DFT results

hexagonal Hf3B4As (space group P-6m2, No. 187) by r2SCAN → shear modulus 144 GPa, Young's modulus 354 GPa